Computed values

MgCp2 adsorbed on bare Pd(111), coverage 0.95 per nm², reacted: split into MgC5H5 (on Pd) and C5H5 (on Pd), 5 Mg-C bonds opened
functional: rev-vdW-DF2
shortest Mg(adsorbate)-Pd(surface) bond length: 2.63 Å